Simulation summary

Q: What does PBEsol+SOC give for PoSe3 (Im-3m) (+2.25% biaxial strain in the (001) plane)?
A: The DOS within ~0.2 eV of EF is 0.564 states/eV per atom and the mean Fermi velocity ⟨vF⟩ is 10.37 10⁵ m/s.

Q: What does r2SCAN meta-GGA give for BaAs3 (C2/m) (+2% uniaxial strain along [001])?
A: The DOS within ~0.2 eV of EF is 0.061 states/eV per atom, the strain energy Es is 1.553 meV atom⁻¹ and the applied uniaxial stress (σ > 0 for tension) is 0.922 GPa.

Q: What does r2SCAN+rVV10 give for V3PtB4 (Pmmm)?
A: The DOS within ~0.2 eV of EF is 0.752 states/eV per atom.

Q: What does rev-vdW-DF2 give for Lu3ZrAs4 (Cmmm)?
A: The DOS within ~0.2 eV of EF is 0.246 states/eV per atom.

Q: What does r2SCAN meta-GGA give for TaMoSi2C4 (P3m1) (at 6 GPa)?
A: The DOS within ~0.2 eV of EF is 0.380 states/eV per atom.

Task: estimate the r2SCAN+SOC result for Ti5Si (Cmmm) (remark: doubtful: the average over energy may be far from the value at the Fermi level itself, and can even change the other way).
Answer: DOS within ~0.2 eV of EF 0.970 states/eV per atom

Q: What does SOGGA give for CaAuAg3 (I4mm)?
A: The DOS within ~0.2 eV of EF is 0.387 states/eV per atom.

Q: What does MVS give for HfPdCu (I4mm)?
A: The DOS within ~0.2 eV of EF is 0.363 states/eV per atom and the mean Fermi velocity ⟨vF⟩ is 5.209 10⁵ m/s.

Task: estimate the GGA-PBEsol result for CuAg6 (R-3m) (at 10 GPa).
Answer: DOS within ~0.2 eV of EF 0.272 states/eV per atom

Q: What does r2SCAN meta-GGA give for Fe2CoNi (P-6m2)?
A: The DOS within ~0.2 eV of EF is 1.097 states/eV per atom, the mean Fermi velocity ⟨vF⟩ is 2.606 10⁵ m/s, the spin polarisation of the electronic states near the Fermi level is -76.16 % and the maximum atom-resolved spin moment is 2.722 μB.

Q: What does rVV10 give for HfCuSi (P63/mmc)?
A: The DOS within ~0.2 eV of EF is 0.369 states/eV per atom.

Q: What does r2SCAN meta-GGA give for HfZrPt2Pd4 (P4/mmm) (remark: doubtful: the average over energy may be far from the value at the Fermi level itself, and can even change the other way)?
A: The DOS within ~0.2 eV of EF is 0.252 states/eV per atom.

Task: estimate the GGA-PBEsol result for BiInSb2Te6 (Imm2) (+1.2% shear strain between [001] and [010]).
Answer: DOS within ~0.2 eV of EF 0.461 states/eV per atom, strain energy Es 0.004 meV atom⁻¹ and shear stress σs 0.012 GPa

Task: estimate the HSE06 hybrid DFT result for alpha-Ta2C.
Answer: DOS within ~0.2 eV of EF 0.191 states/eV per atom

Task: estimate the BEEF-vdW result for WB2 (R-3m).
Answer: DOS within ~0.2 eV of EF 0.136 states/eV per atom, modulus of rigidity (Hill average) 247.1 GPa, Young's modulus (Voigt–Reuss–Hill average) 585.5 GPa, C11 562.5 GPa, C12 172.6 GPa and C13 113.2 GPa

Q: What does r2SCAN meta-GGA give for TiMo4Ge3 (I4/mmm) (on the lattice of TiRu4Ge3)?
A: The DOS within ~0.2 eV of EF is 0.824 states/eV per atom, the modulus of rigidity (Hill average) is 75.20 GPa, the Young's modulus (Voigt–Reuss–Hill average) is 208.2 GPa, the C11 is 471.6 GPa, the C12 is 140.7 GPa and the C13 is 285.6 GPa.